Simulation summary

With r²SCAN, we obtain for trigonal Ni4O5 [P-3m1] a maximum local magnetic moment of 1.64 μB, a saturation magnetization of 0.05 T, a magnitude of the spin polarisation P at the Fermi energy of 26 % and an energy of the lowest non-ferromagnetic order relative to the ferromagnetic state of -52 meV per magnetic atom.